First-principles data

HSE12s gives VWRhPt in Pmmm a N(E) within ~0.2 eV of EF of 0.387 states/eV per atom and a mean magnitude of the group velocity on the Fermi surface of 7.280 10⁵ m/s.

r2SCAN meta-GGA predicts that FrRbSe2S2 in C2/m (remark: doubtful: it relaxed to a cell whose proportions differ from the given one's by over 8%) has a ΔHf of -0.69 eV/atom.

PET-OMat-S (machine-learned potential) gives In2AlGa3P4Sb2 in Cm a ΔHf of -0.20 eV/atom.

HSE12s predicts that V2Cu3Ir3 in P-6m2 (on the lattice of V2Ru3Ir3) has a theoretical energy gap of 0.00 eV.

r2SCAN+D3(BJ) gives NaAlVO4 in I-4 a ΔHf of -2.65 eV/atom.

SCAN gives Hf2AlO in P6_3/mmc (at the lattice parameters of Ti2AlO) a theoretical energy gap of 0.00 eV.

GGA-PBEsol predicts that Ta2ZrGe6 in C222 has a mean atomic volume of 16.3 A^3/atom.

HSE06 hybrid DFT predicts that Ca6Te2Se3 in C2/m (remark: without LO-TO splitting) has a highest-frequency Γ mode without LO–TO splitting of 236 cm^-1.

GGA-PBEsol predicts that NbRhGe in F-43m (remark: without LO-TO splitting) has a highest-frequency Γ mode without LO–TO splitting of 247 cm^-1.

r2SCAN meta-GGA predicts that InGaAlVAs4 in Pm (uniaxial strain ∥ [100]: +2.4%) has a mean atomic volume of 24.6 A^3/atom.

GGA-PBEsol predicts that Hf2Zr3In in P4/mmm (remark: without LO-TO splitting) has a highest-frequency Γ mode without LO–TO splitting of 173 cm^-1.

r2SCAN meta-GGA predicts that MnFeB2 in Amm2 (+1.5% biaxial strain in the (001) plane) has a N(E) within ~0.2 eV of EF of 0.340 states/eV per atom, a mean magnitude of the group velocity on the Fermi surface of 4.349 10⁵ m/s, a spin polarization near EF of -16.44 %, a largest atomic spin magnetic moment of 2.621 μ_B, a strain energy per atom of 6.030 meV/atom and an average in-plane normal stress (+ tensile, − compressive) of 7.714 GPa.

r2SCAN meta-GGA gives Hf3NbNi2 in Fmm2 a crystal density of 12.09 g/cm^3, an average nearest-neighbor distance ⟨dNN⟩ of 2.649 angstrom, a cell length a of 5.091 angstrom, a b-axis lattice constant of 9.247 angstrom and an avg. NN distance at the Hf site (15 neighbors) of 3.082 angstrom.

WC predicts that RbAu3Te2 in P-3m1 (remark: doubtful: it relaxed to a cell whose proportions differ from the given one's by over 8%) has a mean atomic volume of 30.0 A^3/atom.

r2SCAN meta-GGA gives LaPdSi in I4_1md (+2.25% strain along [110], no Poisson relaxation) a N(E) within ~0.2 eV of EF of 0.588 states/eV per atom, a strain energy per atom of 4.584 meV/atom and a uniaxial tensile stress (negative in compression) of 2.870 GPa.

HSE06 hybrid DFT predicts that Sn5GeS2Se2Te2 in Cm (remark: doubtful: the cell and its end members may not have kept one structure) has a mixing energy relative to Ge3SSeTe and Sn3SSeTe in the Cm structure of 10.65 meV/atom.